First-principles data

Within r2SCAN, O₁₁Sr₄Ti₄(1 2 2) surface (Amm2, No. 38) is found to have a specific surface energy of 1.2 J/m^2.